Calculated properties

1. Sc2SeP in R-3m, no. 166: PBEsol volume 19 Å³/atom
2. ZrHf2SSe5 in P3m1, no. 156, uniaxially strained by -1% along [11-20]: rVV10 volume 25 Å³/atom
3. AsSCl in P3m1, no. 156, lattice parameters set to SbSCl values: rev-vdW-DF2 (remark: without LO-TO splitting) top optical phonon 273 cm-1
4. Rb2Mg3GeP4 in C222, no. 21: r2SCAN volume 26 Å³/atom
5. Sc2SiSe in R-3m: LDA density of states within about 0.2 eV of the Fermi level 0.262 states/eV per atom, mean Fermi velocity 4.794 10⁵ m/s
6. Li2MgPbSe4 in I-4, no. 82: PBEsol elastic constant C13 27.68 GPa, elastic constant C33 41.85 GPa, elastic constant C44 16.98 GPa, Poisson's ratio (Hill average) 0.342, longitudinal speed of sound in a polycrystal 3.167 km/s, transverse speed of sound in a polycrystal 1.552 km/s
7. V5Pd in Cmmm, no. 65, pressurized to 4.5 GPa: r2SCAN volume 13 Å³/atom
8. 1T-HfTe2 in P-3m1: r²SCAN+D3(BJ) (remark: without LO-TO splitting) top optical phonon 182 cm-1
9. Na2Cu2SnTe4 in C2/m: LDA density of states within about 0.2 eV of the Fermi level 0.354 states/eV per atom
10. Cu3In2GaO6 in C2/m, no. 12: PBEsol calculated smallest direct gap 0.496 eV
11. IrAsSe in P213, no. 198: HSE06 calculated band gap 2.2 eV
12. TeSe2 in C2, no. 5, (010) biaxial strain, ε = -1.5%: HSE06+D3(BJ) calculated band gap 1.2 eV
13. SrAl4S7 in C2/c, no. 15, uniaxially strained by +2% along [010]: r2SCAN longest distance from Sr to its first shell of neighbours 3.392 Å, mean transverse strain -0.396 %
14. ZnSiN2 in I-42d, at 4.5 GPa: PBEsol volume 10 Å³/atom
15. Sc2InN3 in C2/m: PET-OMAD-S (machine-learned potential) mean lattice thermal conductivity at 300 K 8.767 W/(m K), mean lattice thermal conductivity at 300 K with a single isotope of each element 8.772 W/(m K)
16. Mg3BN3 in P4/mmm: r²SCANh calculated smallest direct gap 1.499 eV
17. InSbS3 in Cmc21, no. 36, uniaxially strained by +1.2% along [010]: r²SCAN+D3(BJ)-ATM energy relative to the unstrained cell 0.327 meV/atom, uniaxial stress, positive in tension 0.356 GPa
18. I4BrF3 in Imm2, no. 44: PET-MAD-S 1.6+D3(BJ) (machine-learned potential) bulk modulus 9 GPa
19. YSc3Al2N6 in P2/m, no. 10: PBEsol energy of formation -1.6 eV/atom
20. CsScGeBr6 in P312, no. 149: SevenNet-0 (machine-learned potential) volume 41 Å³/atom
21. HfLiZn in P-6m2: HSE06 density of states within about 0.2 eV of the Fermi level 0.494 states/eV per atom, mean Fermi velocity 4.288 10⁵ m/s
22. antifluorite dimagnesium silicide, (111) biaxial strain, ε = -1%: r2SCAN energy relative to the unstrained cell 1.925 meV/atom, mean in-plane stress, positive in tension -1.488 GPa
23. Sr2TaO4 in I4/mmm, no. 139, pressurized to 2 GPa: r2SCAN lowest optical phonon at the zone centre (negative if imaginary) 100.9 cm⁻¹
24. MgHg4Te5 in R3m: HISS calculated band gap 0.6 eV